According to r2SCAN, As_S (next to 1 Bi and 2 In) in InBi2S4I in #12 (1 in 24) has a net μ_spin per cell of 1 μB and a largest atomic spin magnetic moment of 0.291 μB.
At the r2SCAN level, Pt substituting for Li in Li2GeF6 in P42/mnm (1 in 8) shows a net μ_spin per cell of 1 μB and a largest atomic spin magnetic moment of 0.744 μB.
According to B1WC, Pb_Bi in trirutile Bi2MgO6 (6.25% Pb) (remark: doubtful) has a net μ_spin per cell of 0.996 μB.
According to r2SCAN+rVV10, Cd_Ti in antiferrodistortive TiSrO3 (1 in 8) (remark: doubtful: the moment doesn't fit the electron count, so bands are partly filled on this k-mesh) has a net μ_spin per cell of 1.111 μB and a largest atomic spin magnetic moment of 0.066 μB.
At the r2SCAN+D4 level, a neutral Al vacancy in chalcopyrite AgAlS2 in I-42d (40-atom cell) (remark: doubtful: the moment doesn't fit the electron count, so bands are partly filled on this k-mesh) shows a net μ_spin per cell of 0.745 μB and a largest atomic spin magnetic moment of 0.067 μB.
At the AM05 level, Mn substituting for Co in BaCo2F6 in P-31m (1 in 6) shows a net μ_spin per cell of 20 μB and a largest atomic spin magnetic moment of 4.594 μB.
According to BEEF-vdW, Rh10Ag2Ir3Fe in #25 (far pair) (remark: doubtful) has a net μ_spin per cell of 3.881 μB.
According to r2SCAN, V_Ba^0 (site 1 of 2) in AlRuBa2O6 in #166 (40-atom cell) (remark: not the ground state; doubtful: two programs disagree under PBEsol) has a net μ_spin per cell of 10 μB.
According to HSE06+D3(BJ), As_Te (6-fold site) in Te4O9 in #148 (1 in 8) (remark: doubtful) has a net μ_spin per cell of 0.250 μB and a largest atomic spin magnetic moment of 0.018 μB.
According to optB88-vdW, Sn_Al in Al2ScN3 in #119 (1 in 10) (remark: doubtful) has a net μ_spin per cell of 0.404 μB and a largest atomic spin magnetic moment of 0.034 μB.
According to TM, Sn_Bi (12-fold site) in Bi2Ba5O2 in #123 (1 in 8) (remark: doubtful) has a net μ_spin per cell of 0.012 μB and a largest atomic spin magnetic moment of 0.000 μB.
At the AK13 level, Se_Ta in wolframite-type TaScO4 in #13 (1 in 4) shows a net μ_spin per cell of 1.001 μB and a largest atomic spin magnetic moment of 0.214 μB.
At the HSE03 level, Cd substituting for Al (site 1 of 5) in Ga3Al5N7P in P3m1 (1 in 15) (remark: doubtful) shows a net μ_spin per cell of 0.000 μB and a largest atomic spin magnetic moment of 0.000 μB.
According to r2SCAN, RuIn7Sb8 in #115 (far pair) (remark: doubtful) has a net μ_spin per cell of 0.500 μB, a largest atomic spin magnetic moment of 0.135 μB and an energy of the pair relative to the two isolated defects of -0.089 eV.
According to HISS, Sb_Cd (next to 4 Te) in ordered CdS0.25Te0.75 in #25 (1 in 16) (remark: doubtful) has a net μ_spin per cell of 1 μB.
At the r2SCAN level, Ga_Zr in cubic V2ZrO7 in #205 (1 in 4) shows a net μ_spin per cell of 1 μB and a largest atomic spin magnetic moment of 0.103 μB.
According to PBEsol, Cu_In (site 1 of 2) in monoclinic VInO4 in #12 (1 in 4) has a net μ_spin per cell of 2 μB and a largest atomic spin magnetic moment of 0.880 μB.
At the r2SCAN level, Co_Si in hexagonal diamond Si in #194 (1 in 36) (remark: doubtful: the moment doesn't fit the electron count, so bands are partly filled on this k-mesh) shows a net μ_spin per cell of 0.501 μB and a largest atomic spin magnetic moment of 0.557 μB.
At the r2SCAN+rVV10 level, V_As^0 (site 3 of 4) in Al3Ga4P3As4 in #160 (42-atom cell) shows a net μ_spin per cell of 1 μB and a largest atomic spin magnetic moment of 0.109 μB.
According to r2SCAN, H substituting for O (6-fold site) in tetragonal SrHfO3 in I4/mcm (1 in 18) (remark: doubtful: the moment doesn't fit the electron count, so bands are partly filled on this k-mesh) has a net μ_spin per cell of 0.776 μB and a largest atomic spin magnetic moment of 0.062 μB.
At the LDA level, C_N (site 4 of 6) in AlB2N3 in #6 (1 in 36) shows a net μ_spin per cell of 1 μB and a largest atomic spin magnetic moment of 0.493 μB.
According to r2SCAN, H_O in β-BeO (1 in 32) has a net μ_spin per cell of 1 μB and a largest atomic spin magnetic moment of 0.077 μB.
According to r2SCAN, V_Cl^0 in PdRb2F3Cl in #38 (28-atom cell) has a net μ_spin per cell of 1 μB and a largest atomic spin magnetic moment of 0.661 μB.
At the LDA level, V_Mg^0 in Mg2CaS3 in #71 (30-atom cell) (remark: doubtful: the moment doesn't fit the electron count, so bands are partly filled on this k-mesh) shows a net μ_spin per cell of 0.996 μB and a largest atomic spin magnetic moment of 0.197 μB.